| formula | case | theory | remark | result |
|---|---|---|---|---|
| antipolar orthorhombic (Pbca) ZrO2 | clamped to the polar phase's (111) plane at +2% biaxial strain, in its own lowest orientation | r2SCAN meta-GGA | not checked against measurements | theoretical band gap 4.18 eV |
| β-Si3N4 (0001) with surface densities of 6.0 nm⁻² for NH2 and 6.0 nm⁻² for NH | N atom (in BCl2H5HfN3; bonded to H, B and Hf; donating an H bond to N) of the adsorbed product of the step Hf-N-H* + BCl3 → Hf-N-BCl2* + HCl (earlier: HfCl4 binds at N-H and loses Cl as HCl, then NH3 replaces the grafted group's Cl with NH2, releasing HCl (three times)), surface coverage 0.67 nm⁻² | PBEsol ΔSCF on r²SCAN+rVV10 geometries | not checked against measurements; the product may have lower forms | N 1s CLS relative to N coordinated to 3 H in an isolated NH3 molecule -5.34 eV |
| the gas-phase reaction Ru(C2H5)Cp(CO) + SiH3OH → RuH(OSiH3)(C2H5)Cp(CO) | second reactant: a molecular model of a lone silanol, in its smallest model; surface modeled: silica | PBE0-D3(BJ)//ωB97X-D3(BJ) | not checked against measurements | Δ‡H at 298 K (singlet PES, referenced to separated reactants) 77.9 kJ/mol |
| gaseous HfCl3(NEt2)⁺ | doublet, cation of: trichloro(diethylamido)hafnium | ωB97X-D3(BJ) | - | r(Hf-Cl) (center to ligand) 2.292 angstrom; distance between Hf and N 2.206 angstrom; smallest Cl–Hf–Cl bond angle 111 degrees; maximum Cl-Hf-Cl angle 116 degrees; smallest Cl–Hf–N bond angle 102 degrees; maximum Cl-Hf-N angle 109 degrees |
| substitutional Y on the Al site at the 180° domain wall lying in the (11-20) plane of wurtzite AlN | armchair-type inversion boundary, defect charge 0, wall area per defect 107 Å² | r²SCAN+rVV10 | not checked against measurements | defect binding energy at the domain wall, where positive values favour binding 0.034 eV; unsigned energy difference of the defect between the two domains 0.000 eV |
| H transfer from adsorbed acac to the Ru(10-15) surface to form adsorbed CH3C(O)CHC(CH2)O | acac: acetylacetonate | r²SCAN+rVV10//rev-vdW-DF2 | the same calculation in rev-vdW-DF2 missed its lab check | reaction barrier measured from the adsorbed reactant 0.46 eV |
| gaseous Nb(SH)2 | name: bis(sulfanyl)niobium | ωB97X-D3(BJ) | - | ZPE 0.458 eV; lowest harmonic vibrational wavenumber 73 cm^-1; highest harmonic vibrational frequency 2637 cm^-1 |
| gas-phase addition TS for WOCl4 + SiH4 → WH(SiH3O)Cl4 | singlet reaction channel | ωB97X-D3(BJ) | - | imaginary frequency ν‡ (absolute value) 330 cm^-1; W–Si bond length (additional bond between the reactants) 2.83 angstrom; Mayer bond index of the additional W–Si bond joining the two reactants 0.28; Hirshfeld charge of the first reactant fragment -0.06 e |
| otherwise H-covered 4H-SiC(11-20) | reaction BH2* → BH* + H* (decomposition of an adsorbed fragment; the group's H moves to a surface C atom that is bonded to its site) at two bonded surface atoms (Si-BH2 and bare C), 1.07 nm² cell | rev-vdW-DF2//r²SCAN+rVV10 | not checked against measurements; other bonds change too; the initial surface has a lower form; the surface rearranged as it relaxed | ΔE_rxn -0.01 eV |
| CH3C(C)CH* dissociation to CH3CC* + CH* on Mo5Si3(110)-Si | - | RPBE//rev-vdW-DF2 | - | reaction barrier measured from the adsorbed reactant 0.82 eV |
| reaction RuOI2(g) → RuI2(g) + O(g) | - | r²SCAN-D4//ωB97X-D3(BJ) | not checked against measurements; a ground state's spin is unsure | energy required to break the bond at T = 0 K 4.76 eV |
| aqueous oxidation of the Si-Si bond of Si(SiH3)(SnH3)(OH)-SiH3 (a cluster model of SiGeSn) by HO2⁻ | 3 additional explicit water molecules, 1 M etchant, stepwise oxidation | LC-ωPBE-D3(BJ)/SMD//B3LYP-D4 | this method missed its lab check; the change with temperature is unreliable; a lower path may exist | log10(k_Eyring/s⁻¹) per bond at 80 °C with 1 mol/L etchant 1.3 |